Calculated properties

crystal	symmetry	method	result
ScMg3In	R3m, #160	r²SCAN	quadrupole coupling size (In) 188 MHz; highest NQR line (In) 31.3 MHz
NaLi2PuBi2	P-3m1	r2SCAN+rVV10	quadrupole coupling size (Li) 0.042 MHz; highest NQR line (Li) 0.021 MHz; field gradient Vzz (Bi) 11.2 ×10²¹ V/m²; field gradient's asymmetry (Bi) 0.09; quadrupole coupling size (Bi) 115 MHz; highest NQR line (Bi) 19.1 MHz
Sc2Co3Si	R-3m, #166	r²SCAN	quadrupole coupling size (Co) 38.9 MHz; highest NQR line (Co) 8.12 MHz; field gradient Vzz (Si) -1.07 ×10²¹ V/m²; field gradient's asymmetry (Si) 0.00
Hf4NiSi	P4/mcc, #124	r²SCAN	quadrupole coupling size (Ni) 5.18 MHz; highest NQR line (Ni) 2.59 MHz; field gradient Vzz (Si) 4.56 ×10²¹ V/m²; field gradient's asymmetry (Si) 0.00
K2Sc2Bi2Se	I4/mmm, #139	r2SCAN+rVV10	quadrupole coupling size (Sc) 20.9 MHz; highest NQR line (Sc) 4.13 MHz; field gradient Vzz (Bi) -6.09 ×10²¹ V/m²; field gradient's asymmetry (Bi) 0.00; quadrupole coupling size (Bi) 62.1 MHz; highest NQR line (Bi) 10.4 MHz
MgMnIr4Ga2	P4/mmm, #123	r²SCAN	quadrupole coupling size (Mn) 1.87 MHz; highest NQR line (Mn) 0.555 MHz
ordered Cs0.5Rb0.5EuSb	P4mm, #99	r2SCAN+rVV10	quadrupole coupling size (Rb) 1.90 MHz; highest NQR line (Rb) 0.948 MHz; field gradient Vzz (Eu) 5.58 ×10²¹ V/m²; field gradient's asymmetry (Eu) 0.07; quadrupole coupling size (Eu) 122 MHz; highest NQR line (Eu) 36.5 MHz
La2FeGa2Ge4	I4/mmm, #139	r²SCAN	quadrupole coupling size (Ge) 19.7 MHz; highest NQR line (Ge) 3.28 MHz
Ca2Y3Mg2	Cmmm	r²SCAN	quadrupole coupling size (Mg) 0.969 MHz; highest NQR line (Mg) 0.281 MHz
CaScSb	I4/mmm, #139	r2SCAN+rVV10	quadrupole coupling size (Sc) 18.2 MHz; highest NQR line (Sc) 3.72 MHz; field gradient Vzz (Sb) -0.32 ×10²¹ V/m²; field gradient's asymmetry (Sb) 0.00; quadrupole coupling size (Sb) 4.22 MHz; highest NQR line (Sb) 1.27 MHz
Ca2IrGe2	P4/mbm, #127	r²SCAN	quadrupole coupling size (Ge) 25.0 MHz; highest NQR line (Ge) 4.04 MHz
TaW14Mo	Cmmm, #65	r²SCAN	quadrupole coupling size (Mo) 1.33 MHz; highest NQR line (Mo) 0.394 MHz